{"formula": "HfZrH4S4", "sg": "#12", "xc": "PET-OMAD-S+D3(BJ) (machine-learned potential)", "remark": "doubtful: the cell and its end members may not have kept one structure", "energy of mixing from HfH2S2 and ZrH2S2 in the C2/m structure [meV/atom]": 0.370}